Q: What does r2SCAN meta-GGA give for Pd₂InAu in P4/mmm, no. 123?
A: The resistivity times mean free path, ρλ (along c) is 19.16 10⁻¹⁶ Ω m².

Task: estimate the r2SCAN meta-GGA result for InTi₂TaB in P4/mmm, no. 123.
Answer: resistivity times mean free path, ρλ (along c) 14.41 10⁻¹⁶ Ω m²

Task: estimate the r2SCAN meta-GGA result for SnCuCa₂N in P4/mmm, no. 123.
Answer: resistivity times mean free path, ρλ (along c) 21.44 10⁻¹⁶ Ω m²

Task: estimate the r2SCAN meta-GGA result for AlAgBa in P4/nmm, no. 129.
Answer: resistivity times mean free path, ρλ (along c) 69.23 10⁻¹⁶ Ω m²